compound  space group  system  theory  remark  result
KH2PO3S  Cm  biaxially strained by +1% in the (001) plane  DFT-PBEsol  -  longest distance from H to its first shell of neighbours 1.056 Å; strain normal to the (001) plane -0.514 %
Mg3HgSe2Te2  Amm2  -  DFT-r2SCAN  -  onset of strong absorption (10 per μm) 2.431 eV; reflectance at 589 nm 22.15 %; refractive index at 589 nm 2.754; extinction coefficient at 589 nm 0.241; refractive index at 193 nm 2.121; extinction coefficient at 193 nm 1.825
Zr3NiLiCuAl3  P-62c  -  DFT-r2SCAN  -  calculated band gap 0.0 eV
NbRu5Al4  P4/mmm  -  PET-OMAD-S (machine-learned potential)  -  energy of formation -0.6 eV/atom
C6H5FN2S2  P21/c  -  r²SCAN+D3(BJ)  doubtful  hole mass (harmonic mean over directions) 3.504 m_e
Mg4PdCu3  P4/mmm  -  DFT (LDA)  -  density of states within about 0.2 eV of the Fermi level 0.317 states/eV per atom
Co2AgSb4  R-3m  -  LAK  -  calculated band gap 0.0 eV
W2VSe4Te2  P3m1  biaxially strained by -3% in the (0001) plane  rVV10  -  lattice constant a 3.322 Å; lattice constant c 21.16 Å; density 8.128 g/cm³; mean distance to the nearest neighbour 2.612 Å; shortest distance from V to its first shell of neighbours 2.698 Å; longest distance from V to its first shell of neighbours 2.700 Å
PuSe2 (plutonium diselenide)  P4/nmm  -  MS-B86bl  -  calculated band gap 0.0 eV
beta-manganese(IV) oxide  -  biaxially strained by -0.75% in the (001) plane  MACE-MPA-0 (machine-learned potential)  -  energy relative to the unstrained cell 0.946 meV/atom; mean in-plane stress, positive in tension -2.119 GPa
Mg2Au3Ag4  C2/m  at a pressure of 5 GPa  DFT-r2SCAN  -  density of states within about 0.2 eV of the Fermi level 0.225 states/eV per atom
Mg2SiO4 (dimagnesium silicate)  P-3m1  -2.4% equibiaxial strain in (0001), other strain components zero  DFT-HSE06  -  mean electron mass 0.42 m_e
PtAg3Cu4  Pmm2  +1.5% equibiaxial strain in (010), other strain components zero  AM05  -  density of states within about 0.2 eV of the Fermi level 0.248 states/eV per atom
rock-salt InP  Fm-3m  -1.5% biaxial strain in the (001) plane, other dimensions held  DFT (LDA)  -  density of states within about 0.2 eV of the Fermi level 0.530 states/eV per atom; mean Fermi velocity 7.613 10⁵ m/s
Pt6InAl  P4/mmm  -  SCAN  -  density of states within about 0.2 eV of the Fermi level 0.599 states/eV per atom
Y3RhPd2Ga3  P-62m  -  PET-OMAD-S (machine-learned potential)  -  bulk modulus 99 GPa
HfZn3Ga3  R-3m  -  PET-MAD-S 1.6 (machine-learned potential)  -  shear modulus (Hill average) 46.92 GPa; Young's modulus (Hill average) 118.6 GPa; elastic constant C11 167.0 GPa; elastic constant C12 53.19 GPa; elastic constant C13 42.39 GPa; elastic constant C33 145.6 GPa
GeSiO4  Fdd2  -  r²SCAN0  -  calculated smallest direct gap 7.575 eV
InAl3PAs3  P3m1  -  PET-MAD-S 1.6 (machine-learned potential)  -  energy of formation -0.5 eV/atom
ZrTiFe2Ir2In2  P-4m2  -  DFT (LDA)  doubtful: it includes the strain energy of another functional's geometry  energy of formation -0.4 eV/atom
VS2 (vanadium(IV) sulfide)  P42/mnm  +3.38% shear deformation between [001] and [110]  DFT-PBEsol  -  density of states within about 0.2 eV of the Fermi level 0.812 states/eV per atom; energy relative to the unstrained cell 4.089 meV/atom; shear stress 2.378 GPa
TiMo5Ge2  P-4m2  at 12 GPa  DFT-r2SCAN  -  volume 14 Å³/atom
Ti4Co3IrAs4  P-43m  -  DFT-PBEsol  -  calculated band gap 1.0 eV
Pt2Te  P63/mmc  -  DFT-r2SCAN  -  volume 20 Å³/atom
YZnPb  P63/mmc  biaxially strained by -1.5% in the (11-20) plane  r²SCAN+rVV10+SOC  -  calculated band gap 0.0 eV
SnP2O6F2  P-3  -  SevenNet-0+D3(BJ) (machine-learned potential)  -  lowest optical phonon at the zone centre (negative if imaginary) 104.3 cm⁻¹
P4S9 (tetraphosphorus nonasulfide)  P21/c  uniaxial strain ∥ [100]: -1%  HSE06+D3(BJ)  -  calculated band gap 3.4 eV
SrTeWO6  P3  on the lattice of BaTeWO6  DFT-HSE06  doubtful  hole mass (harmonic mean over directions) 4.927 m_e
Ru6PtNi2  P-3m1  at a pressure of 3 GPa  DFT-HSE06  -  calculated band gap 0.0 eV
La3Pt3InGaSn  Pm  -3% biaxial strain in the (100) plane  DFT-r2SCAN  -  lattice constant a 7.695 Å; lattice constant b 4.063 Å; lattice constant c 7.366 Å; density 10.67 g/cm³; mean distance to the nearest neighbour 2.838 Å; shortest distance from In to its first shell of neighbours 2.863 Å
C3Si7  Cm  biaxially strained by +2.4% in the (001) plane  PET-OMat-S (machine-learned potential)  -  energy relative to the unstrained cell 12.13 meV/atom; mean in-plane stress, positive in tension 5.888 GPa
Ba3SrAu2O  C2/m  uniaxial strain ∥ [010]: +1%  DFT-PBEsol  doubtful: it relaxed to a cell whose proportions differ from the given one's by over 8%  density of states within about 0.2 eV of the Fermi level 0.742 states/eV per atom; energy relative to the unstrained cell 0.187 meV/atom; uniaxial stress, positive in tension 0.327 GPa